Computed values

Compound	Symmetry	Theory	Minimum first-shell coordination distance d_min of Cr [Å]	Longest Cr–X distance (X = first-shell neighbor) [Å]
Cr3WTi2C6	C2/m	r²SCAN	2.104	2.113